Simulation summary

LDA run on orthorhombic TiNbO4 in Pmma, (100) surface, 5.8 Å thick layer (remark: doubtful: it includes the strain energy of another functional's geometry) finished: surface energy = 0.4 J/m2
GGA-PBEsol run on tetragonal ErMn2Si2 in I4/mmm, La_{Er}, 1 in every 5 substituted finished: lattice constant a = 3.867 Å, lattice constant c = 10.23 Å, mean distance from the doped site to its 16 nearest neighbours = 3.119 Å, change in volume per atom = 2.084 %
r²SCAN run on cubic NiAl7 in Fm-3m, V_{Al}^{0} (next to 12 Al), periodic cell with 64 atoms (remark: doubtful) finished: density of states within about 0.4 eV of the Fermi level = 0.438 states/eV per atom
HISS run on trigonal Cu2Al3 in P-3m1, Nb_{Cu}, 1 in every 18 substituted finished: density of states within about 0.4 eV of the Fermi level = 0.211 states/eV per atom